cubic SbK3 in Fm-3m | PBE+SOC | calculated lowest direct bandgap 0.644 eV; vs observed: band gap = 1.4 eV (cubic, p-type photocathode)
Cd2InGaO5 in P63/mmc | HSE06@PBE | calculated lowest direct bandgap 1.617 eV